Computed values

| formula | space group | method | density of states within about 0.2 eV of the Fermi energy [states/eV per atom] |
|---|---|---|---|
| Ag2 Mg3 P2 S1 | P4/mmm | optB86b-vdW | 0.365 |